DFT results

[HSE06] KV5S8 [C2/m]: largest local magnetic moment (spin contribution) = 1.883 μB
[PBEsol] FeGeO₃ clinopyroxene [C2/c, no. 15], (001) face, 5.0 Å slab: largest local magnetic moment (spin contribution) = 3.282 μB